{"formula": "amorphous InGaZnO4", "case": "O atom (bonded to 2 In, 1 Ga and 1 Zn; to 2 In and 2 Ga without the defect; 2.80 Å from the defect) at an O vacancy holding one H (charge -1; as H on metal; the missing O was bonded to 1 In and 2 Ga; nearest metals Ga at 1.5 Å, Zn at 1.6 Å, Zn at 2.3 Å, Ga at 2.5 Å and Ga at 3.0 Å)", "xc": "LAK on r2SCAN geometries", "remark": "such values missed their lab check; a learned potential made the glass; metals trap two of the electrons, and in HSE06 such forms are almost never as stable as charge +1", "¹⁷O quadrupole coupling constant (C_Q) [MHz]": 3.63}